ordered CsMg0.5Cd0.5F3 (Fm-3m, #225) was studied in HSE, where its calculated least direct gap equals 7.35 eV.

NaSr5GeSe5 (P-42m, #111) was studied in r²SCAN, where its calculated band gap equals 0.2 eV.

Within r²SCAN+rVV10, PdTiF8 (C2, #5) is found to have a net magnetic moment of 0.0 μB/atom.

ordered GaAs0.25P0.75 (P-43m, #215) was studied in HSE, where its calculated band gap equals 1.9 eV. In the lab, GaAs0.25P0.75 (alloy, F-43m) shows a band gap of 2.12 eV (300 K, indirect, single-crystal epitaxial film, optical measurement).

Within HSE, Rb2TeSe3 (P213) is found to have a calculated band gap of 2.3 eV.

CuMg(SO4)F (P-1, #2) was studied in r²SCAN, where its shear modulus equals 32 GPa and its Young's modulus equals 82 GPa.

Rb3Ta3W13S32 (P-6, #174) was studied in HSE, where its calculated band gap with spin-orbit coupling equals 1.88 eV.

Fe5GeSi2 (Cmcm, #63) was studied in r²SCAN, where its volume equals 12 Å³/atom.

A (221)-oriented surface of Na2Zn3O2Se2 (C2/c, #15) was studied in r²SCAN, where its surface energy equals 0.4 J/m2.

Within r²SCAN, MnGa (Pnma, #62) is found to have a net magnetic moment of 0.0 μB/atom.

Within the study of adsorption in HSE06 (starting from r²SCAN's structures), a (110)-oriented surface of chalcopyrite CdSiAs2 (I-42d, #122) is found to have an adsorption energy of O by HSE06 of 0.24 eV, an adsorption energy of S by HSE06 of -0.20 eV and an adsorption energy of O less that of S by HSE06 of 0.44 eV.

Mn5Ga2Al (I4/mmm, #139) was studied in r²SCAN, where its calculated band gap equals 0.0 eV.

Al2TeO6 (Pnma, #62) was studied in DD-r²SCANH with spin-orbit coupling, where its calculated band gap equals 6.5 eV.

Within HSE, MgS5Br4 (P1) is found to have a calculated band gap of 2.7 eV.

Within r²SCAN+rVV10, TlCuS (Pnma, #62) is found to have a mean surface energy of the equilibrium shape of 0.48 J/m², a share of the equilibrium shape on its main form of face of 22 %, a flatness of the equilibrium shape of 1.3, an elongation of the equilibrium shape of 1.06, a sphericity of the equilibrium shape of 0.94 and a formation energy of a 5 nm particle of -0.274 eV per atom.

Within r²SCAN, ScAl (Pm-3m, #221) is found to have a density of 3.10 g/cm³, an energy above competing phases of 38 meV/atom, a cohesive energy of 4.25 eV/atom and a states at Fermi level of 0.39 per eV per atom.

A (101)-oriented surface of LuOsAl (Pnma, #62) was studied in RPBE, where its adsorption energy of whole N2 in RPBE equals -0.85 eV.

Within r²SCAN, TiMo2P (I-42m) is found to have a bulk modulus of 221 GPa.

Ni2RuPt (P4/mmm) was studied in r²SCAN, where its calculated band gap equals 0.0 eV.

Within PBE0, MgAl28O42 (P3) is found to have a formation energy of -3.1 eV/atom.

Ba2NiPtO6 (P-3) was studied in r²SCAN+U, where its bulk modulus equals 84 GPa.

Within r²SCAN, Ni12Zn4Ga8C (Cmmm, #65) (without spin polarization) is found to have a formation energy of -0.2 eV/atom.

B13N11 (C2/m, #12) was studied in r²SCAN, where its volume equals 10 Å³/atom.

Cd3Si2I6F8 (P-3, #147) (start: r²SCAN) was studied in GW (G₀W₀@r²SCAN), where its calculated band gap equals 4.3 eV.